At the WC level, Cd4SrO5 (I4/m) shows a conduction-band effective mass of 0.17 mₑ.

At the mBEEF level, LuMoN₃ (Cmcm, #63) (remark: doubtful) shows a conduction-band effective mass of 0.79 mₑ.

At the r²SCAN level, AgZn₂GaS₄ (I4̄2m, #121) shows a conduction-band effective mass of 0.19 mₑ.

At the SG4 level, Ba₃Mg₃AsP₂H₃ (R3, #146) shows a conduction-band effective mass of 0.36 mₑ.

According to GGA-PBEsol, MgZnGeSeS₃ (P1, #1) has a conduction-band effective mass of 0.24 mₑ.

At the TASK level, Fr2AsCl5 (I4mm) (remark: doubtful) shows a conduction-band effective mass of 3.20 mₑ.

According to GGA-PBEsol, ordered Mg₀.₈Zn₀.₂S₀.₂Se₀.₈ (R3m, #160) has a conduction-band effective mass of 0.17 mₑ.

At the HSE06+D3(BJ) level, BiSb₃Se₆ (Pm, #6) (remark: doubtful: the gap is so narrow that the bands may be inverted) shows a conduction-band effective mass of 0.12 mₑ.